DFT results

Within LDA+U, SrV2O5 in Pmmn, No. 59 is found to have a total magnetic moment per atom of 0.00 μB/atom.

As2S2Se in Pnnm, No. 58 was studied in DFT-PBEsol, where its volume per atom equals 21.9 Å^3/atom.

YPd5Al2 in I4/mmm, No. 139 was studied in hybrid DFT (HSE06), where its density of states N(E) averaged over approximately EF ± 0.2 eV equals 0.201 states/eV per atom.

Within DFT (LDA), BaAgNiAl5 in C2/m, No. 12 (+0.75% uniaxial strain parallel to [010]) is found to have a density of states N(E) averaged over approximately EF ± 0.4 eV of 0.326 states/eV per atom.

Within DFT (r2SCAN), Pb3SnMgTe5 in R3m (-2% uniaxial strain along [11-20]) is found to have a harmonic mean of the directional hole effective masses of 0.147 m₀, a total energy per atom referenced to zero strain of 2.058 meV per atom and a uniaxial stress σ (positive in tension) of -0.981 GPa.

Within LDA+U, Ca2NiPtO6 in P-3m1, No. 164 (remark: doubtful) is found to have a harmonic mean of the directional hole effective masses of 1.588 m₀.

Within AM05, indium monoantimonide in Cmcm, No. 63 (external pressure of 1 GPa) is found to have a density of states N(E) averaged over approximately EF ± 0.4 eV of 0.407 states/eV per atom.

Within DFT (r2SCAN), Au4S3 in I4_1/amd, No. 141 (lattice parameters set to Cu4S3 values) is found to have a mean nearest-neighbor separation of 2.195 Å and a first-shell ⟨d⟩ at the Au site of 2.235 Å.

Within DFT (LDA), Y2Rh5P2 in P4/mmm (remark: doubtful) is found to have a density of states N(E) averaged over approximately EF ± 0.2 eV of 0.480 states/eV per atom.

Within r²SCAN+rVV10, C6Br4O6Ru2 in C2/m is found to have a volume per atom of 18.9 Å^3/atom.

Ba4Cu8SnBiAs6 in I-42m, No. 121 was studied in PET-OMat-S (machine-learned potential), where its single-crystal elastic constant C44 equals 36.05 GPa, its Poisson's ratio (Hill) equals 0.295, its longitudinal sound speed in the polycrystalline material equals 3.819 km/s, its vt (polycrystal) equals 2.059 km/s and its Debye temperature from elastic constants equals 246.4 K.

GaAlNSb in P3m1 was studied in hybrid DFT (HSE06) (remark: doubtful), where its average electron speed at the Fermi level equals 5.587 10⁵ m/s.

YSc2In2N5 in R3m (+0.75% uniaxial strain along [0001]) was studied in DFT (r2SCAN), where its harmonic mean of the directional hole effective masses equals 0.433 m₀, its total energy per atom referenced to zero strain equals 0.645 meV per atom and its uniaxial stress σ (positive in tension) equals 2.463 GPa.

Within PET-OMat-S (machine-learned potential), TaTi3P4 in C2, No. 5 (external pressure of 4 GPa) is found to have a volume per atom of 15.2 Å^3/atom.

Within r²SCAN+SOC, AgPd2Zn in Fm-3m, No. 225 (starting from the Fm-3m structure) is found to have a volume per atom of 15.0 Å^3/atom.

Within revPBE0, Cs3Tl2GaO6 in C2/m is found to have a theoretical minimum vertical band gap of 3.343 eV.

Within DFT-PBEsol, Y3Cu4As4 in Immm is found to have a formation energy of -0.77 eV/atom.

CoZn in Pmmn (on the lattice of PdZn) was studied in DFT-PBEsol, where its total magnetic moment per atom equals 0.75 μB/atom.

RaSb2O6 in P-31m, No. 162 was studied in hybrid DFT (HSE06), where its theoretical minimum vertical band gap equals 4.709 eV.

In2NiAu3Sn3 in P3m1, No. 156 was studied in DFT-PBEsol, where its formation energy equals -0.10 eV/atom.

Ca2Cu2AsSb in Pmma, No. 51 was studied in DFT-PBEsol, where its energy difference ΔE with respect to the P-6m2 ordered configuration equals -7.528 meV per atom.

metallic silver ((110) in-plane biaxial strain of -1.5%) was studied in DFT (LDA), where its density of states N(E) averaged over approximately EF ± 0.2 eV equals 0.267 states/eV per atom and its average electron speed at the Fermi level equals 14.08 10⁵ m/s.

Ba2SbVN4 in P4mm, No. 99 was studied in DFT-PBEsol, where its density of states N(E) averaged over approximately EF ± 0.2 eV equals 0.261 states/eV per atom.

Within MACE-MPA-0 (machine-learned potential), magnesium germanium diarsenide in I-42d, No. 122 (external pressure of 2 GPa) is found to have a volume per atom of 24.8 Å^3/atom.

Within MACE-MPA-0 (machine-learned potential), TiGa3 in Pm-3m, No. 221 is found to have a formation energy of -0.35 eV/atom.

Within SOGGA, Ta4O5 in I4/m, No. 87 (remark: doubtful: it includes the strain energy of another functional's geometry) is found to have a formation energy of -1.80 eV/atom.

Within hybrid DFT (HSE06), K2FeRuO6 in R3m, No. 160 (-1.5% uniaxial strain parallel to [0001]) is found to have a total magnetic moment per atom of 0.20 μB/atom.

Ba2TlPCl2 in P-6m2, No. 187 was studied in MS2 (remark: doubtful), where its harmonic mean of the directional hole effective masses equals 5.731 m₀.

Within PET-OMat-S (machine-learned potential), Na2FeH4 in I4/mmm, No. 139 is found to have a volume per atom of 9.5 Å^3/atom.

Co7Sn in Fm-3m, No. 225 was studied in MACE-MPA-0 (machine-learned potential), where its volume per atom equals 12.0 Å^3/atom.

Fe4Co2PtNi3 in Amm2, No. 38 (external pressure of 3 GPa) was studied in DFT (r2SCAN), where its total magnetic moment per atom equals 1.76 μB/atom.

Ag2TiN2 in P-3m1, No. 164 was studied in SevenNet-0 (machine-learned potential), where its single-crystal elastic constant C11 equals 205.2 GPa, its single-crystal elastic constant C12 equals 97.09 GPa, its single-crystal elastic constant C13 equals 82.51 GPa, its single-crystal elastic constant C33 equals 204.5 GPa and its single-crystal elastic constant C44 equals -18.66 GPa.